{"compound": "pyrochlore neodymium zirconium oxide", "method": "r2SCAN shifted to the HSE06 gap", "onset of direct absorption at 10 per μm [eV]": 6.39, "direct absorption at 589 nm [per μm]": 0.00, "efficiency of an ideal solar cell 0.5 μm thick by direct absorption [%]": 0.0}
{"compound": "Mg2Cr2O7", "space_group": "C2/m, monoclinic", "method": "r2SCAN+U shifted to the HSE06 gap", "onset of direct absorption at 10 per μm [eV]": 1.21, "efficiency of an ideal solar cell 0.5 μm thick by direct absorption [%]": 25.0}